Simulation summary

Compound & Symmetry & Functional & E_form [eV atom⁻¹] \\
\hline
monoclinic SrCuThSe4 & P2_1/m, #11 & r2SCAN+rVV10 & -1.61 \\
tetragonal CuGa4AlTe8 & P-42m, #111 & r2SCAN+rVV10 & -0.39 \\
monoclinic Mg3AsP & P2_1/m, #11 & r2SCAN+rVV10 & -0.70 \\
triclinic Y3Mn2Ru4 & P-1, #2 & r2SCAN & -0.30 \\
La2CuGa10 & I4/mmm & r2SCAN & -0.49 \\
tetragonal CaPd6Bi & P4/mmm, #123 & r2SCAN & -0.40 \\
tetragonal CaZnGa3 & I4mm, #107 & r2SCAN & -0.42 \\
monoclinic C4H4Cl6Ga2N2 & P2_1/c, #14 & r2SCAN+rVV10 & -0.66 \\
orthorhombic TaRu6Al5 & Cmmm, #65 & r2SCAN & -0.76 \\
orthorhombic HoPdGe & Pmmn, #59 & r2SCAN & -1.07 \\
hexagonal Zr4InC2Sb & P-6m2, #187 & r2SCAN & -0.86 \\
monoclinic TaNb4Al & C2/m, #12 & r2SCAN & -0.08 \\